Within r2SCAN, the neutral point defect H_{i} in RaGa2SiSe6 (P1) (supercell size: 30 atoms, reference: pure elements) is found to have a formation energy of 2.19 eV.

Within r2SCAN, the neutral point defect As_{Pd} in Sc5Pd2As (Fmmm) (supercell size: 32 atoms, reference: pure elements) is found to have a formation energy of -0.93 eV.

The neutral point defect V_{Pd} in PbPdO2 (Imma) (supercell size: 32 atoms, reference: pure elements) was studied in PBEsol, where its formation energy equals 1.60 eV.

The neutral point defect V_{Zr} in Zr4Ru7Ge6 (Im-3m) (supercell size: 34 atoms, reference: pure elements) was studied in r²SCAN+D3(BJ)-ATM (remark: doubtful: it includes the strain energy of another functional's geometry), where its formation energy equals 4.81 eV.